Compound, Symmetry, Theory, Result, measured
NaLiMnO3, P-1, "the learned potential PET-OMATPES, at its own relaxed structure and not DFT's", "volume, as a learned potential alone relaxes it 10.81 Å³ per atom; formation energy, as a learned potential alone relaxes it -2.014 eV per atom; energy above rivals, as a learned potential alone relaxes it 129 meV per atom", -
TiMnRh2, Fm-3m, r2SCAN meta-GGA, formation energy -0.76 eV/atom, -
NiCr(CN2)2, Pnnm, r2SCAN+rVV10, volume 9.9 Å³/atom, -
Cm2O2(CN2), P-3m1, r2SCAN meta-GGA, largest atomic moment 6.36 μB; magnetisation 0.00 T; lead of parallel spins over the best other order -24 meV per magnetic atom, -
LiNbO3, R-3, HSE06 hybrid DFT, computed band gap 5.66 eV, "LiNbO3 (R3c): optical gap 3.8 eV (single crystal, onset of fundamental absorption, approximate)"
WSeS, Pnma, r2SCAN+rVV10, formation energy -0.76 eV/atom, -
Si, Ibam, DFT (PBE), density 2.55 g/cm³; energy above competing phases 203 meV/atom; cohesive energy 4.36 eV/atom; states at Fermi level 0.02 per eV per atom, "Si (Fd-3m): density 2328 kg/m³ (300 K, n-type); Si (diamond, Fd-3m): cohesive energy 4.55 eV per atom"
LaFe2P4, I4/mmm, "PBEsol, harmonic", "lowest optical phonon at Γ (negative if imaginary) by PBEsol 86 cm⁻¹; highest phonon at Γ without the LO shift by PBEsol 515 cm⁻¹; lowest phonon among the waves that double the cell (negative if imaginary) by PBEsol 48 cm⁻¹; most imaginary phonon (negative, or 0 if there is none) by PBEsol 0 cm⁻¹; top of the phonon spectrum by PBEsol 515 cm⁻¹; mean phonon frequency by PBEsol 272 cm⁻¹", -
Be6SiC4, P-42m, r2SCAN meta-GGA, density 2.62 g/cm³; cohesive energy 5.38 eV/atom, -
TlCl, Cmcm, HSE06 hybrid DFT, computed least direct gap 3.06 eV, TlCl (Pm-3m): smallest direct gap 3.42 eV
Mn2AuGe, P4/mmm, r2SCAN meta-GGA, net magnetic moment 0.00 μB/atom, -
FeTiReO7, R3, r2SCAN+U, formation energy -2.09 eV/atom, -